Simulation summary

When an unsupported 6-cation-layer (001) slab cleaved from ferroelectric o-HfO2 (Pca21) (polar axis c, with 3 H2O taken up on each face and 1 × (H⁺ taken off on the positive face and H⁺ added on the negative face) per 26 Å² cell) is calculated with HSE06 on r2SCAN+rVV10 geometries (remark: not checked against measurements; rough, as the bare film leaves this phase), the H2O adsorption energy per cell relative to the bare film (negative = favorable) is -5.735 eV.